Computed values

We ran r²SCAN+rVV10 on Ni2Bi intermetallic [#139] and found that its density is 11.93 g/cm³, its energy above the lowest-energy combination of other phases is 274 meV/atom, its atomization energy per atom is 3.85 eV/atom and its electronic density of states at the Fermi level N(EF) is 0.51 per eV per atom.